HSE06 gives Bi3RbS5 (Pnma) a calculated energy gap of 2.00 eV.
r²SCAN predicts that ordered Hf0.5Zr1.5Ni (P4mm) has a DOS at the Fermi level of 0.72 per eV per atom.
r²SCAN gives YLa2B10O19 (C2) an unscreened plasma frequency of 0.26 eV, an rms electron group velocity at EF of 0.43 ×10⁵ m/s, a resistivity–mean free path product (ρλ) of 341 ×10⁻¹⁶ Ω m², a plasma frequency along the direction where it is lowest of 0.08 eV, a maximum Drude plasma frequency of 0.39 eV and a ρλ along the most favorable axis of 151 ×10⁻¹⁶ Ω m².
HSE06 predicts that NpNaRbO4 (I4mm) has a calculated lowest direct bandgap of 3.64 eV.